Calculated properties

We ran transition-state theory on HSE06-D3(BJ)//r2SCAN+rVV10 on the reaction SiH3Cl(g) → SiH2Cl* + H* (dissociative adsorption) at facing atoms of two dimer rows (bare Si and bare Si) on clean Si(001)-(2×1) surface (2.36 nm² surface cell) (remark: r2SCAN+rVV10 missed its lab check on barriers) and found that its log10 of the rate constant of crossing the barrier in s⁻¹ (from the adsorbed state, 1000 °C) is 11.0.